Calculations on copper titanium fluoride (CuTiF6) [P-1] with r2SCAN meta-GGA yield an elastic constant (C24) of -10.7 GPa, an elastic constant (C25) of 4.8 GPa, an elastic constant (C26) of -3.9 GPa, an elastic constant (C34) of 14.7 GPa, an elastic constant (C35) of -5.0 GPa and an elastic constant (C36) of -4.0 GPa. With r2SCAN meta-GGA, we obtain for the Ti-Cu-Zn compound Ti4Cu3Zn2 [C2/m] an elastic constant (C44) of 65.8 GPa, an elastic constant (C55) of 54.1 GPa, an elastic constant (C66) of 69.2 GPa, an elastic constant (C15) of 34.2 GPa, an elastic constant (C25) of 2.3 GPa and an elastic constant (C35) of -42.1 GPa.